DFT results

Within r2SCAN+U, PuZrF7 (space group P2_1, No. 4) is found to have a nearest neighbours (Zr–F) of 2.00 Å and a nearest neighbours (Pu–F) of 2.28 Å. Within r2SCAN+rVV10, C16H22O10Pb2 (space group P-1, No. 2) is found to have an electron effective mass of 2.60 electron masses.